DFT results

Task: estimate the transition-state theory on PBE0-D3(BJ) result for the gas-phase reaction Sn(dmamp)2 + NH3 → Sn(NH2)(dmamp) + Hdmamp (dmamp: 1-dimethylamino-2-methyl-2-propoxo) (remark: not checked against measurements; the saddle lies below the separated products; the barrier from the reactants' complex may be much higher).
Answer: log10 of the rate per molecule in s⁻¹ under 100 Pa of the co-reactant (200 °C) -3.2, log10 of the rate per molecule in s⁻¹ under 100 Pa of the co-reactant (300 °C) -2.3 and log10 of the rate per molecule in s⁻¹ under 100 Pa of the co-reactant (400 °C) -1.6

Task: estimate the transition-state theory on ωB97M-V//PBE0-D3(BJ) result for the gas-phase reaction Si(nPr)Cl3 + H2O → SiCl3(OH) + C3H8 (remark: not checked against measurements; the barrier from the reactants' complex may be much higher).
Answer: log10 of the rate per molecule in s⁻¹ under 100 Pa of the co-reactant (200 °C) -18.9, log10 of the rate per molecule in s⁻¹ under 100 Pa of the co-reactant (300 °C) -15.2 and log10 of the rate per molecule in s⁻¹ under 100 Pa of the co-reactant (400 °C) -12.6